Formula; Case; Method; Remark; Result
an isolated pair of neutral C and W atoms; lowest electronic state found, spin-unrestricted; scalar-relativistic CCSD(T); unlike r2SCAN's; N↑ − N↓ at 0.6 Å separation 0.00
amorphous MoO₃ slab with a surface OH density of 4.1 per nm², modeling the native oxide on molybdenum; "reaction O-H* + HfCl4 → O-HfCl3* + HCl at a full inhibitor layer of (dimethylamino)trimethylsilane (bound by SiMe3(NMe2) + H* → SiC3H9* + C2H7N; 2.7 per nm²), at a gas pressure of 10 Pa, in a 1.46 nm² simulation cell"; transition-state theory on HSE06-D3(BJ)//r2SCAN+rVV10; "not checked against measurements; a surface atom is drawn up, over an unknown barrier; from a constrained structure, not a true saddle; one patch of a glass that a learned potential made; the products lie above the transition state; with estimated vibrations"; "Arrhenius activation energy of the reaction from the adsorbed state at 250 °C 0.41 eV; log10 of the forward rate constant from the adsorbed state (s⁻¹) at 250 °C 9.1; decadic logarithm of the reaction probability per incident molecule at 250 °C -2.0"
Si(111), with one Cl on each top Si atom; recoil ejection of SiCl from the surface, kick along the outward normal to the group SiCl as a whole, which has 3 Si-Si bonds to the surface and whose Si lies 2.06 Å below the highest atom, 1.15 nm² cell at 0 K, one trajectory after a recoil of 8.435 eV; r2SCAN molecular dynamics; -; magnetisation integrated within the SiCl group's atomic spheres at t = 140.08 fs 0.24 μ_B
SiGe (F-43m) with Sb replacing 3.7% of the Ge atoms (8.7×10²⁰ cm⁻³); atomically ordered alloy, neutral dopants on a regular lattice, r2SCAN cell of the dopant-free crystal, SOC off; LAK on r2SCAN geometries; not checked against measurements; "valence-band shift ΔEv relative to the undoped crystal, aligned at the host cores -0.052 eV; fraction of spectral weight preserved at the valence band edge 100 %; projection of the VBM state onto Sb 2.8 %; host-core-aligned shift of the conduction band minimum (CBM) with doping -0.067 eV; fraction of spectral weight preserved at the conduction band edge 99 %; proportion of the CBM wavefunction residing on Sb 5.1 %"
clean copper (111) surface; "tricarbonyl(trimethylenemethane)ruthenium adsorbed on a full inhibitor layer of pivalic acid (bound by tBuCOOH → C5H9O2* + ½ H2; 3.4 per nm²), in-plane cell area 1.48 nm²"; transition-state theory on optB88-vdW//r2SCAN+rVV10; "not checked against measurements; with estimated vibrations"; "150 °C rate constant for desorption as the intact molecule, as log10(k/s⁻¹) 11.7; 250 °C rate constant for desorption as the intact molecule, as log10(k/s⁻¹) 12.9"
non-crystalline Al₂O₃ with 7.2 surface OH groups per square nanometer; "reaction O-H* + MoOCl4 → O-MoOCl3* + HCl at a full inhibitor layer of acetylacetone (enol) (bound by Hacac + OH* → C5H7O2* + H2O; 3.6 per nm²), at a gas pressure of 10 Pa, in a 1.11 nm² simulation cell"; transition-state theory on r2SCAN+rVV10; "not checked against measurements; from a constrained structure, not a true saddle; one patch of a glass that a learned potential made; the adsorbed precursor is ionized, so this holds only at about one per cell; the slab has a lower form; with estimated vibrations"; "Arrhenius activation energy of the reaction from the adsorbed state at 400 °C 2.02 eV; log10(ν / s⁻¹) of the reaction out of the adsorbed state at 400 °C 12.3; log10 of the forward rate constant from the adsorbed state (s⁻¹) at 400 °C -2.8"
gaseous CoCp(CO)2⁺; doublet, cation of: dicarbonyl(cyclopentadienyl)cobalt; ωB97X-D3(BJ); -; zero point energy (ZPE) 2.792 eV
gaseous dichlorosilane (SiH2Cl2); "Cl atom (bonded to Si; one of 2 alike), isolated molecule"; r2SCAN ΔSCF on r2SCAN+rVV10 geometries; -; "Cl 2p3/2 photoelectron peak position on a vacuum-referenced binding-energy scale calibrated with one experimental line 206.45 eV; Cl 2p3/2 binding energy minus that of Cl bonded to H in gaseous HCl -0.94 eV; initial-state contribution to the Cl 2p3/2 core-level shift relative to Cl bonded to H in gas-phase HCl 0.01 eV; final-state contribution to the Cl 2p3/2 core-level shift relative to Cl bonded to H in gas-phase HCl -0.95 eV"
gas-phase negative ion formation via e⁻ + FeI₂(CO)₃ → FeI(CO)₃⁻ + I; -; PBE0-D3(BJ)//ωB97X-D3(BJ); "not checked against measurements; a ground state's spin is unsure"; thermochemical threshold at 0 K -1.16 eV
non-crystalline Ga₂O₃; "O atom (bonded to 3 Ga; 3.46 Å from the defect) at interstitial H (charge -1; as a hydroxyl; nearest metals Ga at 2.5 Å, Ga at 2.5 Å, Ga at 2.8 Å, Ga at 3.0 Å and Ga at 3.0 Å)"; LAK on r2SCAN geometries; "such values missed their lab check; a learned potential made the glass; metals trap two of the electrons, and in HSE06 such forms are almost never as stable as charge +1; includes a lasting rearrangement of the glass"; ¹⁷O quadrupole coupling constant (C_Q) 4.95 MHz
gaseous butanol (BuOH); "C atom (bonded to 2 H and 2 C; C-C 1.51 to 1.52 Å), isolated gas-phase molecule"; r2SCAN on r2SCAN+rVV10 geometries; -; "Bader effective charge of carbon in the ground state 0.06 e; Bader atomic charge q(C) in the core-hole final state, hole charge counted -1.06 e"
CHCN* → CH* + CN* on W(110); -; harmonic transition-state theory on RPBE//rev-vdW-DF2; -; "decadic logarithm of the forward rate coefficient in s⁻¹ at 200 °C 9.8; decadic logarithm of the forward rate coefficient in s⁻¹ at 300 °C 10.4; decadic logarithm of the forward rate coefficient in s⁻¹ at 400 °C 10.8; lg(k_rev/s⁻¹) at 300 °C, site-normalised, unit coverages -1.7"
O-precovered Ru(0001) (0.25 ML, hcp sites, 2×2); "C atom (bonded to 3 H and C; one of 2 alike) of intact adsorbed iPrOH, surface concentration Γ = 0.99 nm⁻²"; PBEsol ΔSCF on r2SCAN+rVV10 geometries; the hole is probably overscreened in this small cell; C 1s binding energy (referenced to the Fermi level, calibrated to one measured line) 285.06 eV
polar orthorhombic (Pca21) ZrO2; (111) film at -2% biaxial strain, uniform polarization reversal with oxygen crossing the cation planes, through Pbcm; r2SCAN+rVV10; "this method missed its lab check; real films switch at far lower fields"; "Ec (intrinsic, max. path slope, forward) 12.6 MV/cm; ideal coercive field from the steepest point of the switching energy profile, backward 12.6 MV/cm"
wurtzite AlN with B on 16.7% of the cation sites and Lu on 16.7% of the cation sites; stress-free, one quasi-random Al32B8Lu8N48 cell; HSE06 hybrid DFT; -; "clamped static relative permittivity perpendicular to the c axis 9.91; static dielectric constant along c at fixed strain 13.43"
Ti₂InC MAX phase; -; r2SCAN + spin-orbit coupling; not checked against measurements; "ballistic conductance per unit area across the (0001) plane 0.140 ×10¹⁵ S/m²; ballistic conductance per unit area across the (10-10) plane 0.465 ×10¹⁵ S/m²; ballistic conductance per unit area across the (11-20) plane 0.436 ×10¹⁵ S/m²; ballistic conductance per unit area across the (10-11) plane 0.460 ×10¹⁵ S/m²; ⟨G/A⟩ in the ballistic limit, averaged over all plane normals 0.378 ×10¹⁵ S/m²"